* a-InGaZnO4 obtained at a quenching rate of 270 K ps⁻¹, In atom (neighbours O at 2.07, 2.12, 2.17, 2.18 and 2.20 Å; nearest metal In at 3.29 Å; 6.44 Å from the defect) at an O vacancy holding one H (charge 0; as H on metal; the missing O was bonded to 2 In and 1 Zn; nearest metals In at 2.0 Å, Zn at 2.1 Å, In at 2.6 Å, Ga at 3.2 Å and Ga at 3.3 Å): LAK on r2SCAN geometries (remark: not checked against measurements; a learned potential made the glass; it may ionize in a larger cell; the isotropic part lacks core polarization; this form is never the stable one in HSE06) ¹¹⁵In isotropic hyperfine coupling constant 214 MHz, ¹¹⁵In HFCC (smallest-magnitude principal component) 211 MHz, principal hyperfine parameter Aii of ¹¹⁵In (second largest in magnitude) 211 MHz, principal value of A(¹¹⁵In) with the largest magnitude 219 MHz
* amorphous 2:1:1 indium-gallium-zinc oxide, metal with the most spin at an O vacancy (charge +1): LAK on r2SCAN geometries (remark: not checked against measurements; a learned potential made the glass; the isotropic part lacks core polarization; such forms are almost never the stable ones; some sites may ionize in a larger cell) ¹¹⁵In isotropic hfc, average over 18 sites occupied by In 2510 MHz, ¹¹⁵In contact hyperfine constant (min over sites where that atom is In, N = 18) 1203 MHz, Fermi-contact term of the ¹¹⁵In hyperfine interaction (highest value among 18 sites where that atom is In) 4073 MHz, scatter (1σ) of the isotropic ¹¹⁵In hyperfine coupling over 18 sites where that is In 1033 MHz, ⟨A_iso⟩ for ¹¹⁵In over the 11 sites bonded to 4 O 2899 MHz